DFT results

r²SCAN+rVV10 run on amorphous SiO2 with 4.1 OH per nm², reaction O-H* + O-SiF3* → (O)2SiF2* + HF (later ligand exchange; following O-H* + SiF4 → O-SiF3* + HF; the grafted Si is bonded to one O of the surface), 1.45 nm² cell (remark: one patch of a glass that a learned potential made) finished: net charge of the reacting Si atom from Bader analysis of the transition state = 3.39 e, net charge of the reacting F atom from Bader analysis of the transition state = -0.83 e